Simulation summary

TiZrHfTeSe5 (space group P1, #1) by HSE06+D3(BJ) => formation energy per atom -1.35 eV per atom
cadmium carbodiimide (space group I-4m2, #119) by RPA@r2SCAN => formation energy per atom 0.17 eV per atom
Zn2Pd4Mg3 (space group P-3m1, #164) by BEEF-vdW => formation energy per atom -0.58 eV per atom
In9ZrHf2 (space group Fmmm, #69) by SG4 => formation energy per atom -0.22 eV per atom
Mg4NbS4O (space group Cm) by HSE06 => formation energy per atom -1.37 eV per atom
KCdI2Br (space group P4/mmm) by HSE06 => formation energy per atom -1.15 eV per atom
ZnMgSeTe (space group R3m, #160) by SevenNet-l3i5 (machine-learned potential) => formation energy per atom -0.83 eV per atom
Hg5S2Se2Te (space group R3m) by LDA => formation energy per atom -0.19 eV per atom
Zn2LiNaRb2Se4 (space group C222, #21) by r2SCAN => formation energy per atom -1.17 eV per atom
AgZn2InSe4 (space group I-42m) by PBEsol => formation energy per atom -0.51 eV per atom
strontium dioxide (space group Immm, #71) by BEEF-vdW => formation energy per atom -2.02 eV per atom; vs measured: SrO2 (I4/mmm): formation enthalpy = -156.4 kcal/mol (single crystal, 298 K)
InB3P3Sb (space group R3m, #160) by HSE06 => formation energy per atom 0.11 eV per atom
CdInLa2 (space group P4/mmm, #123) by PET-OMat-S (machine-learned potential) => formation energy per atom -0.44 eV per atom
NaLiSn2Br6 (space group R3) by HSE06 => formation energy per atom -1.20 eV per atom
Y2ZrAl6 (space group P6/mmm) by revTPSS => formation energy per atom -0.49 eV per atom
CaMoO4 (space group I41/amd) by r2SCAN+rVV10 (remark: doubtful: it includes the strain energy of another functional's geometry) => formation energy per atom -2.77 eV per atom; vs measured: CaMoO4 (I41/a): formation enthalpy = -369.5 kcal/mol (298 K)
BaPtInSn2 (space group Imm2) by optB88-vdW => formation energy per atom -0.68 eV per atom
MoTaNb2W4 (space group C2/m) by PBEsol => formation energy per atom -0.08 eV per atom
NiPtZr2Ge2 (space group P-4m2, #115) by PBEsol => formation energy per atom -0.92 eV per atom
CdBeSr4P2As2 (space group Pm, #6) by MACE-MPA-0 (machine-learned potential) => formation energy per atom -0.84 eV per atom
Cd2Pb2AsP2Sb (space group C2) by PET-OMat-S (machine-learned potential) => formation energy per atom 0.09 eV per atom
Hg5Zn2Te7 (space group I-4m2) by rev-vdW-DF2 => formation energy per atom -0.27 eV per atom
PdCu5 (space group R32, #155) by r2SCAN => formation energy per atom -0.04 eV per atom
GaPdYMg (space group F-43m, #216) by r2SCAN => formation energy per atom -0.67 eV per atom